Simulation summary

Al₄Pt₄VTa₃ in P4̄3m, cubic / PBEsol / bulk modulus: 182 GPa
MgLiKSe₂ in I4̄m2, tetragonal / PBEsol / bulk modulus: 24 GPa
Ti3AuAl2 in P4/mmm / PBEsol / bulk modulus: 132 GPa
Zn₂Al₂Ba in I4/mmm, tetragonal / HSE06 / bulk modulus: 49 GPa
SnHgAu₂SeTe₃ in Cm, monoclinic / PBEsol / bulk modulus: 48 GPa
Ba₄O₃ in P4̄3m, cubic / MACE-MPA-0 (machine-learned potential) / bulk modulus: 23 GPa
W₂Ca₃N₆ in I4/mmm, tetragonal / PBEsol / bulk modulus: 150 GPa
NbNi4 in I4/m / PBEsol / bulk modulus: 231 GPa
Y2Si in I4/mcm / MACE-MPA-0 (machine-learned potential) / bulk modulus: 57 GPa
Co₃CaB₂ in P6/mmm, hexagonal / SevenNet-l3i5 (machine-learned potential) / bulk modulus: 186 GPa
SnB₂ZrS₃O₃ in P1, triclinic / PBE0-1/3 / bulk modulus: 41 GPa
PbSnCaTe₃ in Imm2, orthorhombic / PBEsol / bulk modulus: 44 GPa